{"compound": "(011̄2) InF₃ surface", "system": "ligand transfer F* + AlCl(CH3)2 → Cl* + AlF(CH3)2, which hands Cl to a top In atom (originally bonded to 6 F; already with 1 Cl in place of as many F), in-plane supercell area: 1.17 nm2", "method": "r²SCAN+rVV10", "remark": "this method missed its lab check on barriers; a barrierless path may exist; a higher saddle may lie on the way; a lower path may exist; a more strongly bound state lies off this path; other bonds change too; the barrier may be largely the molecule's release from another site", "overall barrier (largest rise from any state to a later one, desorption included) [eV]": 2.31}
{"compound": "a-In–Ga–Zn–O with cation ratio In:Ga:Zn = 1:1:2", "system": "Zn atom (bonded to 4 O; 3.39 Å from the defect) at interstitial H (charge -1; as a hydroxyl; nearest metals Zn at 2.5 Å, Zn at 2.5 Å, Zn at 2.7 Å, Ga at 2.8 Å and In at 3.1 Å)", "method": "r2SCAN", "remark": "not checked against measurements; a learned potential made the glass; it may ionize in a larger cell; metals trap two of the electrons, and in HSE06 such forms are almost never as stable as charge +1; includes a lasting rearrangement of the glass; without the cell's charged background, about 0.2 eV higher per unit of positive charge; with the core hole its sign may differ", "initial-state Zn 1s binding-energy shift (relative to its element's mean in the defect-free film) [eV]": -0.22, "initial-state Zn 1s binding-energy shift (relative to the same atom without the defect) [eV]": -0.34}
{"compound": "FeCl2(10-14)", "system": "top Fe atom (originally bonded to 5 Cl) carrying 2 CH3 (the surface has 2 Cl fewer), 1.50 nm² cell", "method": "r²SCAN+rVV10", "remark": "another spin state is close in energy; includes a rearrangement of the surface", "Bader charge of the Fe atom [e]": 1.14, "total Bader charge of the ligands [e]": -0.43, "outward displacement of the Fe atom [Å]": 0.10, "length of the Fe atom's shortest bond to the surface [Å]": 2.43, "number of the Fe atom's remaining bonds to the surface": 3}
{"compound": "a shorted capacitor of polar (Pca21) Hf0.5Zr0.5O2 (001) between Mo(110) electrodes", "system": "8 cation planes thick, ordered alloy, bcc Mo strained to fit the film, abrupt single-domain model, polarization counted from cubic fluorite, polarized from bottom to top, with one added H atom between cation planes 7 and 8 from the bottom, one per 79 Å², neutral cell, planes counted from the interface that the polarization points away from", "method": "r²SCAN+rVV10", "remark": "not checked against measurements", "defect-induced band shift relative to the Fermi level in cation plane 1 [eV]": 0.05, "defect-induced band shift relative to the Fermi level in cation plane 2 [eV]": 0.12, "defect-induced band shift relative to the Fermi level in cation plane 3 [eV]": 0.19, "defect-induced band shift relative to the Fermi level in cation plane 4 [eV]": 0.25, "defect-induced band shift relative to the Fermi level in cation plane 5 [eV]": 0.30, "defect-induced band shift relative to the Fermi level in cation plane 6 [eV]": 0.32}